Simulation summary

formula	symmetry	case	functional	result
CaGe₂	-	(112̄0) slab, roughly 10 Å in thickness, outermost Ca sites occupied by Mg	PBEsol	density of states within about 0.2 eV of the Fermi energy 0.463 states/eV per atom
ordered W₀.₅Mo₀.₅	-	(111) slab, roughly 7 Å in thickness, outermost W sites occupied by Nb	optB86b-vdW	density of states within about 0.2 eV of the Fermi energy 0.837 states/eV per atom
AlCuCa	-	(100) slab, roughly 14 angstroms thick, using the ordered phase's crystallographic axes	LDA	density of states within about 0.2 eV of the Fermi energy 0.467 states/eV per atom
AlCu₂	-	(001) slab, roughly 11 Å in thickness, outermost Al sites occupied by Sn	r²SCAN	density of states within about 0.2 eV of the Fermi energy 0.309 states/eV per atom
(100) InAg₂Sr₂ surface	#15	d_slab = 10.2 Å	PBEsol	density of states within about 0.2 eV of the Fermi energy 0.615 states/eV per atom
(001) MoTiSi₄ surface	#12	d_slab = 14.1 Å	HSE06	density of states within about 0.2 eV of the Fermi energy 0.388 states/eV per atom
(101) CuMgBa surface	#129	d_slab = 7.8 Å	PBEsol	density of states within about 0.2 eV of the Fermi energy 0.681 states/eV per atom
(001) FeLaSi₂ surface	#63	d_slab = 4.0 Å	PBEsol+SOC	density of states within about 0.2 eV of the Fermi energy 0.801 states/eV per atom; maximum site-projected spin moment 1.614 μ_B; maximum on-site orbital magnetic moment (absolute value) 0.063 μ_B